Calculations on tetragonal ZrTi4Co in P4/mmm with SevenNet-l3i5 (machine-learned potential) yield a shear modulus (Hill average) of 23.13 GPa, a Young's modulus (Hill average) of 65.58 GPa, an elastic constant C11 of 174.5 GPa, an elastic constant C12 of 122.2 GPa, an elastic constant C13 of 120.0 GPa and an elastic constant C33 of 139.3 GPa.

With SevenNet-0 (machine-learned potential), we obtain for hexagonal Hf3Rh2PtAl3 in P-62m (remark: doubtful: it relaxed to a cell whose proportions differ from the given one's by over 8%) a shear modulus (Hill average) of 30.38 GPa, a Young's modulus (Hill average) of 85.67 GPa, an elastic constant C11 of 210.0 GPa, an elastic constant C12 of 159.2 GPa, an elastic constant C13 of 141.8 GPa and an elastic constant C33 of 160.7 GPa.